## RhO(chd)* dissociation to RhO* + chd* on the (100) surface of rhodium, chd: 1,3-cyclohexadiene
harmonic transition-state theory on optB88-vdW//rev-vdW-DF2 results
remark: the same calculation in rev-vdW-DF2 missed its lab check on barriers
decadic logarithm of the forward rate coefficient in s⁻¹ at 200 °C: 7.7
decadic logarithm of the forward rate coefficient in s⁻¹ at 300 °C: 8.5
decadic logarithm of the forward rate coefficient in s⁻¹ at 400 °C: 9.1
common logarithm of the rate constant of the back reaction in s⁻¹ per site, at 300 °C and unit coverages: 8.3

## the reaction RuCl2(CO)3* + B* → RuCl(CO)3* + BCl* on Ru(0001) precovered with 23.9 B per nm², 1.59 nm² cell
harmonic transition-state theory on optB88-vdW//rev-vdW-DF2 results
remark: the same calculation in rev-vdW-DF2 missed its lab check on clean surfaces' barriers; an adsorbed state may be short-lived; the barrier may be too high, as the path starts above the reactants' lowest state; the surface itself rearranges; the layer rearranges into a higher form than its reference, and a lower one may exist; the search may have missed a lower arrangement of the layer; may be too fast, as any rise to the separated fragments isn't counted
common logarithm of the rate constant of the forward reaction in s⁻¹ per site, at 200 °C and unit coverages: -8.8
common logarithm of the rate constant of the forward reaction in s⁻¹ per site, at 300 °C and unit coverages: -4.9
common logarithm of the rate constant of the forward reaction in s⁻¹ per site, at 400 °C and unit coverages: -2.2

## reaction Ni(CH2CHCH2)(Cp)* → Ni(cyclo[CCHCHCHCH])(CH2CHCH2)* + H* on Si-terminated NiSi2(111) precovered with 2.6 N(CH3)2 per nm², cell cross-section 1.15 nm^2
harmonic transition-state theory on RPBE//rev-vdW-DF2 results
remark: may be too fast, as any rise to the separated fragments isn't counted; the reactant is unbound in this method, so this means little
decadic logarithm of the forward rate coefficient in s⁻¹ at 200 °C: -0.2
decadic logarithm of the forward rate coefficient in s⁻¹ at 300 °C: 2.1
decadic logarithm of the forward rate coefficient in s⁻¹ at 400 °C: 3.7

## Ir(CH₂CHCH₂)* → Ir* + CH₂CHCH₂* on the Ir(100) surface
harmonic transition-state theory on rev-vdW-DF2 results
remark: this method missed its lab check on barriers; an earlier saddle may be higher
decadic logarithm of the forward rate coefficient in s⁻¹ at 200 °C: 7.9
decadic logarithm of the forward rate coefficient in s⁻¹ at 300 °C: 8.8
decadic logarithm of the forward rate coefficient in s⁻¹ at 400 °C: 9.4
common logarithm of the rate constant of the back reaction in s⁻¹ per site, at 300 °C and unit coverages: 8.7

## the reaction Mo(CH2CHCH2)Cp(CO)2* → Mo(cyclo[CCHCHCHCH])(CH2CHCH2)(CO)2* + H* on Mo(321) precovered with 1.8 (Cp) per nm², 1.67 nm² cell
harmonic transition-state theory on RPBE//rev-vdW-DF2 results
remark: an adsorbate's ring lies on the surface, and has nearly left its metal; it may split as it lands; may be too fast, as any rise to the separated fragments isn't counted
decadic logarithm of the forward rate coefficient in s⁻¹ at 200 °C: 3.4
decadic logarithm of the forward rate coefficient in s⁻¹ at 300 °C: 5.2
decadic logarithm of the forward rate coefficient in s⁻¹ at 400 °C: 6.4

## H transfer to the surface (SiH₃N(CH₃)₂* → SiH₂N(CH₃)₂* + H*) on the Si-terminated (112) slab of tetragonal MoSi₂ with a preadsorbed F layer of 14.5 atoms nm⁻², cell cross-section 1.24 nm^2
harmonic transition-state theory on rev-vdW-DF2 results
remark: this method missed its lab check on clean surfaces' barriers; the surface itself rearranges; the layer has a lower arrangement that the search missed; the barrier may be too high, as the path starts above the reactants' lowest state; the layer rearranges into a higher form than its reference, and a lower one may exist; may include a further rebuilding of the surface; may be too fast, as any rise to the separated fragments isn't counted
decadic logarithm of the forward rate coefficient in s⁻¹ at 200 °C: 0.0
decadic logarithm of the forward rate coefficient in s⁻¹ at 300 °C: 2.4
decadic logarithm of the forward rate coefficient in s⁻¹ at 400 °C: 4.1

## the reaction SiH3CH3* → SiH2CH3* + H* on Ni/Si-terminated NiSi(111) precovered with 8.6 CO per nm², 1.16 nm² cell
harmonic transition-state theory on r2SCAN+rVV10//rev-vdW-DF2 results
remark: the same calculation in rev-vdW-DF2 missed its lab check on clean surfaces' barriers; the surface itself rearranges
decadic logarithm of the forward rate coefficient in s⁻¹ at 200 °C: 1.6
decadic logarithm of the forward rate coefficient in s⁻¹ at 300 °C: 3.3
decadic logarithm of the forward rate coefficient in s⁻¹ at 400 °C: 4.4
log10 of the unblocked reaction probability per gas-surface encounter at 300 °C (no blocking by the layer): -9.1

## CH₃NH(ads) → CH₃(ads) + NH(ads) on Al-terminated ZrAl3-type ZrAl₃(110)
harmonic transition-state theory on rev-vdW-DF2 results
remark: this method missed its lab check on barriers
decadic logarithm of the forward rate coefficient in s⁻¹ at 200 °C: -7.4
decadic logarithm of the forward rate coefficient in s⁻¹ at 300 °C: -3.6
decadic logarithm of the forward rate coefficient in s⁻¹ at 400 °C: -1.0
common logarithm of the rate constant of the back reaction in s⁻¹ per site, at 300 °C and unit coverages: -7.3